When an O atom (bonded to 1 In, 1 Ga and 1 Zn; 2.73 Å from the defect) at interstitial H (charge +1; as a hydroxyl; nearest metals Zn at 2.2 Å, Zn at 2.5 Å, In at 2.6 Å, In at 2.8 Å and In at 2.8 Å) in amorphous In-Ga-Zn-O (In:Ga:Zn = 1:1:2) is calculated with r2SCAN (remark: such values missed their lab check; a learned potential made the glass), the C_Q (e²qQ/h) of ¹⁷O is 4.21 MHz and the EFG asymmetry parameter η is 0.26.
When gaseous AlMe2(GeH3) (name: (germyl)dimethylaluminium) is calculated with ωB97X-D3(BJ), the Hirshfeld partial charge on aluminum is 0.51 e, the charge per CH3 ligand (Hirshfeld) is -0.18 e and the Hirshfeld charge on the germyl ligand is -0.15 e.
We ran r2SCAN+rVV10 on a 4-atom Mn cluster on Ru(0001) (lowest form found, unreacted with the surface) (remark: this method missed its lab check) and found that its binding energy per atom relative to isolated adatoms (positive = bound) is 0.06 eV, its E_detach (one atom to an isolated adatom) is 0.04 eV, its energy released per atom on forming the adsorbed cluster from free gas-phase atoms (positive if exothermic) is 3.71 eV and its splitting energy into 2-atom + 2-atom adsorbed clusters is 0.24 eV.
When the gas-phase reaction Sb(NCO)3 → Sb(NCO)2 + NCO is calculated with ωB97M-V//PBE0-D3(BJ) (remark: not checked against measurements), the ΔH_diss(298 K) of the bond is 326.8 kJ mol⁻¹, the Gibbs free energy of reaction at 298 K and 1 bar is 279 kJ mol⁻¹, the Gibbs free energy of reaction at 500 K and 1 bar is 245 kJ mol⁻¹ and the Gibbs free energy of reaction at 700 K and 1 bar is 212 kJ mol⁻¹.
When HfI4 adsorbed on bare RuAl(110) (coverage 1.00 per nm², intact) is calculated with vdW-DF2 (remark: partly dissociated, with a bond stretched by over 18%), the shortest adsorbate–surface Hf–Ru distance is 2.62 Å.
When the etch step (*Ge)(*GeH)(*Si)Si(OH) + H2O(g) + H2O(g) → (*Ge)(*Si)Si(OH)2 + *GeH2 + H2O(g) (H2O breaking the Si-Ge dimer bond, with a second H2O as the proton's relay) on (100)-oriented Si0.5Ge0.5 with every surface dimer passivated as Si–OH and Ge–H, on alternate sides of the dimer row (silicon atom with starting bonds of 1.66 Å to oxygen, 2.36 Å to silicon and 2.40 and 2.46 Å to germanium, losing the 2.46 Å bond, 1.22 nm² simulation cell) is calculated with r2SCAN+rVV10 (remark: one random arrangement of the alloy), the outward dipole moment of the cell at the TS relative to the unreacted surface is 0.28 e Å, the Hirshfeld charge of the reacting Si in the TS is 0.28 e, the Hirshfeld charge of the reacting Ge in the TS is -0.08 e and the dipole moment change Δμ_z per cell (z pointing out of the surface, after minus before the step, any volatile product removed) is -0.05 e Å.
We ran CCSD(T)//ωB97X-D3(BJ) on Cl⁺ fragment ion production via e⁻ + SiF2Cl2 → SiF2Cl + Cl⁺ + 2e⁻ in the gas phase (remark: not checked against measurements) and found that its minimum energy thermochemically required for the reaction at 0 K is 17.84 eV.
We ran rev-vdW-DF2//r2SCAN+rVV10 on the reaction WF6 → WF5* + F* at a full inhibitor layer of acetylacetone (enol) (bound by Hacac + NH2* → C5H7O2* + NH3; 3.4 per nm²) on a-Si3N4 surface bearing 4.3 NH2 groups and 4.3 NH groups per nm² (simulation cell cross-section 1.16 nm²) (remark: not checked against measurements; its edge-sharing tetrahedra may be unusually reactive; one patch of a glass that a learned potential made; the slab has a lower form) and found that its reaction energy before product desorption, relative to the separated reactants is 0.50 eV.